Crystal; Space group; Case; Theory; Remark; Result
substitutional vanadium at the Sn site in free-standing monolayer 1T-SnS2; -; -; HSE06 hybrid DFT; such sites, shapes and spins missed their lab check; "net spin moment (charge +2) 1 μB; distance from the V atom to its nearest neighbour, S (charge +2) 2.24 Å; Bader charge of the V atom (charge +2) 1.67 e; net spin moment (charge +1) 2 μB; distance from the V atom to its nearest neighbour, S (charge +1) 2.39 Å; Bader charge of the V atom (charge +1) 1.56 e"
h-BN; P63/mmc; O on N's site, net spin 0 μB at charge +1 and 1 μB at charge 0; HSE06 hybrid DFT; -; "mass-weighted displacement ΔQ between the charge states (+1/0) 1.98 amu^½ Å; largest displacement of an atom between the charge states (+1/0) 0.37 Å"